DFT results

AlU in Cmcm | DFT (r2SCAN) | maximum on-site magnetic moment 1.70 μB | spontaneous magnetization 0.00 T | abs((N_↑ − N_↓)/(N_↑ + N_↓)) at E_F 0.00 % | FM stabilisation energy against the most favourable competing order -5 meV per magnetic atom